crystal, space group, system, theory, calculated band-gap energy [eV]
SnGeSeTe, "Pmc21, orthorhombic", biaxially strained by +2% in the (100) plane, GW (G₀W₀@PBE), 0.61